Calculated properties

| Compound | Space group | Case | Theory | Remark | Result |
|---|---|---|---|---|---|
| Zr₅Te₄ | No. 87 | Re on the Zr site (12-fold site), sublattice concentration 1/15 | r2SCAN meta-GGA | - | electronic density of states near the Fermi level (within about 0.4 eV) 0.576 states/eV per atom |
| quaternary Heusler CrFeCoGe | F-43m | - | OFR2 | - | electronic density of states near the Fermi level (within about 0.2 eV) 0.613 states/eV per atom; ⟨vF⟩ 1.634 10⁵ m/s; near-EF spin polarization 95.96 %; largest local spin magnetic moment μ_spin 1.774 μB |
| Fe₂PtNi | No. 166 | (112̄0) surface, 5.2 Å thick film | HSE12s | doubtful: it includes the strain energy of another functional's geometry | E_surf 1.5 J m-2 |
| RhNi₃Ge₄ | No. 6 | neutral Ni vacancy (site 1 of 3), 32-atom supercell, referenced to the pure elements | HSE06 hybrid DFT | doubtful: it includes the strain energy of another functional's geometry | E_form 1.7 eV |